Simulation summary

crystal	space group	system	method	average volume per atom [A^3/atom]
MoSTe	R3m	+1.2% biaxial strain in the (0001) plane	PET-OMat-S+D3(BJ) (machine-learned potential)	20.4